Compound  Case  Functional  Remark  Lowest harmonic frequency in the band [cm^-1]  Upper end of the band's harmonic frequency range [cm^-1]
amorphous SiO2 with 4.1 OH per nm²  band of the antisymmetric C-H stretch of CH3 bonded to Si (4 modes per cell) at the reacting site after the step O-H* + SiMe3(OMe) → O-SiMe2(OMe)* + CH4, 1.5 nm² cell  r2SCAN+rVV10  such values missed their lab check in r2SCAN+rVV10; one small patch, and a learned potential made the glass; the product may have lower forms  3105  3114